Simulation summary

Calculations on a P–C defect pair (P_C–C_i) in 4H-carborundum in P63mc with r²SCAN (remark: P_C–C_i(0) is lower with its parts further apart) yield an Eb (positive if bound) for (P_C-C_i)[0] formed from P_C[1+] + C_i[1-] of 0.51 eV. With HSE06, we obtain for B on Si's site next to P on Si's site in alpha-quartz SiO2 in P3221 an Eb (positive if bound) for (B_Si-P_Si)[1+] formed from B_Si[0] + P_Si[1+] of 0.20 eV and an Eb (positive if bound) for (B_Si-P_Si)[0] formed from B_Si[1-] + P_Si[1+] of 1.35 eV. With PBE0, we obtain for a Cl–Si defect pair (ClO–SiZr) in monoclinic zirconium(IV) oxide (remark: the host may rearrange around Cl_O–Si_Zr(+3)) an Eb (positive if bound) for (Cl_O-Si_Zr)[3+] formed from Cl_O[2+] + Si_Zr[1+] of 1.38 eV. Calculations on a Ba–Mg defect pair (BaHf–MgHf) in monoclinic hafnium(IV) oxide in P21/c with HSE06 (remark: the host may rearrange around Ba_Hf–Mg_Hf(0); the host may rearrange around Ba_Hf(0)) yield an Eb (positive if bound) for neutral defects of 1.66 eV. With r²SCAN, we obtain for a Ga–Li defect pair (GaZn–LiZn) in zincite (zinc monoxide) (remark: Li_Zn probably holds its hole too weakly here) an Eb (positive if bound) for (Ga_Zn-Li_Zn)[0] formed from Ga_Zn[1+] + Li_Zn[1-] of 0.52 eV. Calculations on an Al–S defect pair (AlGa–SO) in monoclinic gallium sesquioxide with r²SCAN (remark: the host may rearrange around Al_Ga–S_O(+4); S_O(+4) may not be converged; the host may rearrange around S_O(+4)) yield an Eb (positive if bound) for (Al_Ga-S_O)[4+] formed from Al_Ga[0] + S_O[4+] of -0.05 eV. With PBE0, we obtain for a C–O defect pair (C_Si–O_i) in β-trisilicon tetranitride (remark: C_Si–O_i can rearrange into a lower defect; the host may rearrange around O_i(-2)) an Eb (positive if bound) for (C_Si-O_i)[2-] formed from C_Si[0] + O_i[2-] of 1.16 eV. With r²SCAN, we obtain for a N–Si defect pair (NO–SiAl) in corundum (aluminum(III) oxide) an Eb (positive if bound) for (N_O-Si_Al)[3+] formed from N_O[2+] + Si_Al[1+] of -0.53 eV, an Eb (positive if bound) for (N_O-Si_Al)[2+] formed from N_O[1+] + Si_Al[1+] of -0.30 eV, an Eb (positive if bound) for (N_O-Si_Al)[1+] formed from N_O[0] + Si_Al[1+] of 0.41 eV, an Eb (positive if bound) for (N_O-Si_Al)[0] formed from N_O[1-] + Si_Al[1+] of 1.11 eV and an Eb (positive if bound) for (N_O-Si_Al)[2-] formed from N_O[1-] + Si_Al[1-] of 0.61 eV. Calculations on Zn on Ga's site next to interstitial Ga in wurtzite GaN in P63mc with HSE06 (remark: Zn_Ga–Ga_i(0) has rearranged away from the named sites) yield an Eb (positive if bound) for (Zn_Ga-Ga_i)[0] formed from Zn_Ga[1-] + Ga_i[1+] of 1.17 eV. Calculations on a Be–Y defect pair (BeAl–YAl) in wurtzite aluminium nitride with r²SCAN yield an Eb (positive if bound) for (Be_Al-Y_Al)[0] formed from Be_Al[0] + Y_Al[0] of 0.33 eV and an Eb (positive if bound) for (Be_Al-Y_Al)[1-] formed from Be_Al[1-] + Y_Al[0] of 0.17 eV. With HSE06, we obtain for F on O's site next to Ta on Hf's site in HfZrO4 in Pc (an ordered alloy) an Eb (positive if bound) for (F_O-Ta_Hf)[2+] formed from F_O[1+] + Ta_Hf[1+] of -0.25 eV and an Eb (positive if bound) for (F_O-Ta_Hf)[1+] formed from F_O[1+] + Ta_Hf[0] of -0.04 eV.